Calculated properties

According to r²SCAN+rVV10, the V_Mo^0 defect in W2MoSe2Te4 in P3m1, #156 (36-atom cell) has a mean outward NN displacement Δr around the defect of -0.083 Å and a maximum change in position of a host atom of 0.104 Å.
At the PBEsol level, the Pb_Sc defect in Sc2C (discandium carbide) in P-3m1, #164 (1 in 18) shows a substitutional energy of 1.61 eV.
According to LDA, Ir6Rh6Ti3Al in Fmm2 (remark: doubtful: it includes the strain energy of another functional's geometry) has a heat of formation of -0.64 eV/atom.
At the DD-RSH-CAM level, the Li_i^0 defect in Na2PdO3 in C2/m, #12 (36-atom cell) shows a computed maximum gap around the Fermi energy of 3.092 eV, a computed energy gap between occupied and unoccupied states of 3.092 eV, a total spin moment per cell of 1 μ_B and a maximum local spin moment of 0.661 μ_B.
According to r²SCAN, Sc4PdNi2Zn in R-3m, #166 has a N(E) within ~0.2 eV of E_F of 0.721 states/eV per atom.
At the PBEsol level, the (001) surface of TiNb5Mo6 in Immm (20.3 Å film) shows a N(E) within ~0.2 eV of E_F of 0.840 states/eV per atom.
According to DD-PBE0, the In_Al defect (site 2 of 2) in GaAl6P7 in R3, #146 (1 in 12) has a computed maximum gap around the Fermi energy of 2.229 eV and a computed energy gap between occupied and unoccupied states of 2.229 eV.
According to PBEsol, the Tl_Cd defect (site 1 of 5) in Cd5STe4 in Cm, #8 (1 in 15) (remark: doubtful) has a total spin moment per cell of 0.098 μ_B and a maximum local spin moment of 0.016 μ_B.
At the PBEsol level, Ti2TaCo in P4/mmm, #123 shows a N(E) within ~0.4 eV of E_F of 0.982 states/eV per atom.
At the r²SCAN+rVV10 level, a two-dimensional (2D) nanosheet of CaSb2O4 in C2/m, #12 (1 layer) shows an electron affinity (EA) of 1.89 eV.
At the BEEF-vdW level, In substituting for Al in V6MoAl in Pm-3 (1 in 4) shows a N(E) within ~0.4 eV of E_F of 1.137 states/eV per atom.
At the HSE06 level, a (10-10) surface slab of Nb2RuAl3 (about 13 Å thick (on the ordered crystal's own axes), with Ti for the outermost Al) shows a N(E) within ~0.2 eV of E_F of 0.496 states/eV per atom.
According to PET-OMAD-S (machine-learned potential), the (110) surface of Ga2NP in Pmc21 (9.1 Å film) has a surface formation energy of 0.76 J/m^2.
At the r²SCAN level, the (001) facet of Zr2ZnN in Cmcm, #63 (6.6 Å film) shows a nearest-neighbor distance averaged over all atoms of 2.314 Å, a height difference between the highest and lowest nuclei in the film of 4.678 Å and a shortest interatomic distance of 2.174 Å.
According to HSE06, Ba5SrS4O2 in C2/m, #12 has a directionally averaged hole effective mass (harmonic mean) of 0.670 m₀.
According to HSE06, the (010) surface of Zr2TiIr2In3 in Amm2 (19.3 Å film) (remark: doubtful: it includes the strain energy of another functional's geometry) has a surface formation energy of 1.92 J/m^2.
According to HSE06, the (101) facet of γ-SrRh2As2 (19.1 Å film) has a computed band gap E_g of 0.00 eV.
According to r²SCAN, the Si_Ga defect in MgZrGa2 in P4/mmm, #123 (1 in 16) has a N(E) within ~0.4 eV of E_F of 0.317 states/eV per atom.
At the r²SCAN+SOC level, the (100) facet of Zr8Au in I4/mmm, #139 (9.6 Å film) shows an electron work function of 3.42 eV.
At the PBEsol level, a neutral P vacancy in Li2BaCaP2 in P-3m1 (54-atom cell) shows a computed maximum gap around the Fermi energy of 0.402 eV and a computed energy gap between occupied and unoccupied states of 0.000 eV.
At the HSEsol level, the (010) facet of CdZnO2 in Pna21, #33 (13.7 Å film) shows a computed band gap E_g of 1.88 eV.
According to PBEsol, the (10-10) surface of TaCo in P63/mmc (4.3 Å film) has an electron work function of 4.40 eV.
According to MS0, CaPt3PdB in P6/mmm, #191 has a N(E) within ~0.4 eV of E_F of 0.447 states/eV per atom.
According to r²SCAN+D3(BJ), VSnSe4 in P2/m, #10 (remark: doubtful: the cell and its end members may not have kept one structure) has an alloy formation enthalpy from the P-3m1 parent compounds SnSe2 and VSe2 of 75.19 meV atom⁻¹.